We ran r²SCAN on Pd8PTe2 (C2/m) and found that its average Bader volume per Pd atom is 16.3 Å³, its average Bader volume per P atom is 12.3 Å³ and its average Bader volume per Te atom is 19.6 Å³.
We ran r²SCAN on orthorhombic rubidium magnesium phosphate (RbMgPO<sub>4</sub>) (Pna2<sub>1</sub>) and found that its mean Bader effective charge Q<sub>B</sub> of Rb is 0.89 e, its mean Bader effective charge Q<sub>B</sub> of Mg is 1.76 e, its mean Bader effective charge Q<sub>B</sub> of P is 3.89 e and its mean Bader effective charge Q<sub>B</sub> of O is -1.64 e.
When tetragonal MoCr<sub>2</sub>Ge (P4<sub>2</sub>/mmc) is calculated with r²SCAN, the absorption cross section per unit volume of a small sphere in water from 400 to 700 nm is 11 μm²/μm³ and the absorption cross section per unit volume of a small sphere in water from 700 to 1350 nm is 3.9 μm²/μm³.
When Cu2ZrBr6 (R-3) is calculated with r2SCAN+rVV10, the volume is 26.7 Å³ per atom.